Formula; Space group; Case; Method; Remark; Work function [eV]
CoFe6; -; thin film exposing the (11-20) face, t_film ≈ 10 Å, surface ∥ parent {321}_cubic, outermost Fe → Mn; DFT-LDA; -; 4.3
SiBiTe3; -; Ge substituting for Bi in a sheet, 1 in 6; DFT-LDA; doubtful; 5.4
W2IrRh; -; (110) film, about 8 Å thick, with Cu for the outermost Rh; DFT (PBEsol); -; 4.6
Sc2Y3; -; thin film exposing the (001) face, ~8 Å thick ({11-21} of the parent hexagonal lattice), outermost Sc replaced by La; r2SCAN-L; -; 2.8
(100)-oriented tetragonal CuNi2Co surface; I4/mmm; d_slab = 7.0 Å; DFT-LDA; -; 5.0
(100)-oriented tetragonal Ni2CoTa surface; I-4m2; d_slab = 7.2 Å; MS-PBEl; -; 4.4
Pt2PdGe4; R-3m; (11-20) surface, 4.0 Å film; MS-PBEl; -; 4.5
(110)-oriented tetragonal NiPt4Co surface; P4/mmm; d_slab = 7.7 Å; DFT (PBEsol); -; 5.4
(100)-oriented orthorhombic YGe surface; Pnma; d_slab = 15.8 Å; DFT (PBEsol); -; 2.5
(100)-oriented orthorhombic ordered In0.5Al0.5As0.5Sb0.5 surface; Pmmn; d_slab = 12.5 Å; HSE06 hybrid DFT; doubtful; 4.1
CaCuZnAl; R3m; (11-20) surface, 8.5 Å film; HSE06 hybrid DFT; -; 4.0
(100)-oriented tetragonal Ni5Ru4V4 surface; I4/m; d_slab = 4.6 Å; DFT (PBEsol); -; 4.3
(10-10)-oriented trigonal GaIn2As2Sb surface; P-3m1; d_slab = 6.8 Å; HSE06 hybrid DFT; -; 4.2
(311)-oriented L12 SnPd3 surface; Pm-3m; d_slab = 4.8 Å; DFT (PBEsol); -; 4.7
Mg3PdZn; -; (110) film, about 9 Å thick (on the ordered crystal's own axes), with In for the outermost Mg; DFT (PBEsol); -; 4.1
BaAgF6; R-3m; (11-20) surface, 7.5 Å film; DFT (PBEsol); -; 7.6
(0001)-oriented hexagonal PdPt3 surface; P63/mmc; d_slab = 9.3 Å; DFT (PBEsol); -; 5.7
Y2Sc2Ge2N; I4/mmm; (100) surface, 10.6 Å film; r2SCAN+SOC; -; 3.4
FeCo5; P4/mmm; (110) surface, 5.2 Å film; HSE06 hybrid DFT; doubtful: the cells may be in different spin or electronic states, so their differences needn't come from the stated change; 4.2
CaAu2GaGe; P4/nmm; (100) surface, 6.4 Å film; WC; -; 4.0
(10-10)-oriented trigonal Cr4Mo3V2 surface; P-3m1; d_slab = 7.3 Å; r2SCAN meta-GGA; -; 4.1
(001)-oriented tetragonal CuPt2 surface; I4/mmm; d_slab = 16.7 Å; r2SCAN+SOC; -; 5.7
(010)-oriented orthorhombic NiV5 surface; Cmmm; d_slab = 6.0 Å; HSE06 hybrid DFT; -; 4.8
HfS2; -; Cl-on-S substitution in a sheet, 1 of 24 replaced; r2SCAN meta-GGA; doubtful; 4.9